Computed values

We ran r2SCAN+rVV10 on bis(ethylcyclopentadienyl)ruthenium adsorbed on a full inhibitor layer of CF3COOH (bound by CF3COOH → C2O2F3* + ½ H2; 6.1 per nm²) on clean Cu(111) (1.48 nm² surface unit cell) (remark: the adsorbed precursor is ionized, so this holds only at about one per cell) and found that its shortest H–F distance between the molecule and an inhibitor (H in the molecule, F in the inhibitor) is 2.27 Å, its Ru height of the precursor above the pristine layer's top heavy atom is 3.6 Å and its q_Bader of the adsorbed molecule is 0.41 e.